Within DFT-PBEsol, CsNaAuBi (space group Ama2) (remark: doubtful) is found to have a harmonic mean of the directional hole effective masses of 0.551 m_0.

As1 I1 Te1 (space group P6_3mc) was studied in DFT (r2SCAN), where its harmonic mean of the directional hole effective masses equals 0.663 m_0.

Within DFT-PBEsol, Ag1 In1 S3 Zn1 (space group Cm) (remark: doubtful) is found to have a harmonic mean of the directional hole effective masses of 0.975 m_0.

N4 Na2 Ti1 W1 (space group I-4) was studied in DFT (r2SCAN) (remark: doubtful), where its harmonic mean of the directional hole effective masses equals 1.599 m_0.

rutile SnO2 (P = 15 GPa) was studied in DFT-PBEsol, where its harmonic mean of the directional hole effective masses equals 1.304 m_0.

Within WC, Cu1 F6 Li1 Sr1 (space group P312) (remark: doubtful) is found to have a harmonic mean of the directional hole effective masses of 5.016 m_0.

Within DFT (r2SCAN), Al7 As6 P1 (space group R3m) is found to have a harmonic mean of the directional hole effective masses of 0.294 m_0.

Zn6Se2TeS3 (space group P1) was studied in DFT (r2SCAN), where its harmonic mean of the directional hole effective masses equals 0.362 m_0, its isotropic shear modulus μ (Hill approximation) equals 31.69 GPa, its E_Hill equals 82.23 GPa, its Γ-point frequency of the computational cell's topmost phonon branch equals 313.2 1/cm, its Zn3SeTe2–Zn3SeS2 mixing energy (Cc endmembers as reference) equals 20.71 meV atom⁻¹ and its polycrystalline Poisson's ratio ν (Hill average) equals 0.297.

Mg2 Pb1 Se4 Zn1 (space group Pm) was studied in BEEF-vdW, where its harmonic mean of the directional hole effective masses equals 0.676 m_0.

Within r2SCAN+D3(BJ)-ATM, Ge2 H6 K1 Na1 (space group Pm) is found to have a harmonic mean of the directional hole effective masses of 1.118 m_0 and a Γ-point frequency of the computational cell's topmost phonon branch of 1823 1/cm.

Cs1 K1 Li2 S4 Sn2 (space group Cm) was studied in N12, where its harmonic mean of the directional hole effective masses equals 1.547 m_0.

Within hybrid DFT (HSE06), Ag1 B1 O2 (space group I-42d) (remark: doubtful) is found to have a harmonic mean of the directional hole effective masses of 2.038 m_0.

Within DFT (r2SCAN), C5 Ge3 Ti2 (space group P3m1) is found to have a harmonic mean of the directional hole effective masses of 0.485 m_0.

Within TASK, Cd3 Se2 Te4 Zn3 (space group P3m1) is found to have a harmonic mean of the directional hole effective masses of 0.377 m_0.

CdAu2F8 (space group C2/m) was studied in optB88-vdW (remark: doubtful), where its harmonic mean of the directional hole effective masses equals 3.122 m_0.

Within revTPSS, Cd4 Mg2 S1 Se1 Te4 (space group Cm) is found to have a harmonic mean of the directional hole effective masses of 0.256 m_0.

Within DFT-PBEsol, Al1 Li1 O6 Sn2 (space group R3) (remark: doubtful) is found to have a harmonic mean of the directional hole effective masses of 1.977 m_0.

Within WC, ordered MgSe0.5Te0.5 (space group R-3m) is found to have a harmonic mean of the directional hole effective masses of 0.298 m_0.

Be1 S3 Te1 Zn3 (space group R3m) was studied in DFT-PBEsol, where its harmonic mean of the directional hole effective masses equals 0.379 m_0, its isotropic shear modulus μ (Hill approximation) equals 35.32 GPa, its E_Hill equals 91.12 GPa, its elastic stiffness constant C11 equals 125.2 GPa and its elastic stiffness constant C12 equals 47.87 GPa.

Within LAK, Br4 F1 Li5 (space group R-3m) is found to have a harmonic mean of the directional hole effective masses of 1.156 m_0.

Ag1 Na1 Nb6 O16 (space group C2) was studied in r2SCAN+D3(BJ)-ATM (remark: doubtful), where its harmonic mean of the directional hole effective masses equals 3.632 m_0.

Within rSCAN, B1 Ga3 P4 (space group P-4m2) is found to have a harmonic mean of the directional hole effective masses of 0.242 m_0.

Within DFT (r2SCAN), Bi1 Co2 Sb1 Zr2 (space group P-4m2) ((1+1) SL) is found to have a harmonic mean of the directional hole effective masses of 1.227 m_0.

Within TPSS, As3 Ca4 Cs1 (space group P4/mmm) is found to have a harmonic mean of the directional hole effective masses of 0.473 m_0.

Al4BAs5 (space group R3m) was studied in r2SCAN+rVV10, where its harmonic mean of the directional hole effective masses equals 0.216 m_0.

Cd1 Hf1 Na2 Se2 Te2 (space group Fmm2) was studied in DFT (r2SCAN) (remark: doubtful), where its harmonic mean of the directional hole effective masses equals 0.943 m_0.

Zn2SiGePAs3 (space group P1) was studied in WC, where its harmonic mean of the directional hole effective masses equals 0.148 m_0.

Within DFT (r2SCAN), Al2 Cu1 P1 S2 (space group I-4m2) is found to have a harmonic mean of the directional hole effective masses of 0.737 m_0.

Within DFT (r2SCAN), N2 O1 Zr2 (space group I4/mmm) (remark: doubtful) is found to have a harmonic mean of the directional hole effective masses of 0.753 m_0.

Ag2 S3 Se1 Si1 Zn1 (space group Cm) was studied in HLE16 (remark: doubtful), where its harmonic mean of the directional hole effective masses equals 1.210 m_0.

Within hybrid DFT (HSE06), O2 Sr1 Zn1 (space group P3_121) is found to have a harmonic mean of the directional hole effective masses of 2.492 m_0, an isotropic shear modulus μ (Hill approximation) of 34.31 GPa, an E_Hill of 92.40 GPa, an elastic stiffness constant C11 of 153.7 GPa, an elastic stiffness constant C12 of 90.94 GPa and an elastic stiffness constant C13 of 70.63 GPa.

Within DFT (r2SCAN), Fr1 Lu1 Te2 (space group P6_3/mmc) is found to have a harmonic mean of the directional hole effective masses of 0.411 m_0.